PBEsol predicts that AsBi₅Pd₆Sb₂ (No. 1) (distant dopant pair) has a minimum As–As separation of 4.898 angstrom.
PBEsol gives H substituting for O (site 4 of 8) in SiO2 (C2/m) (1 in 24) an energy of substitution of 6.65 eV.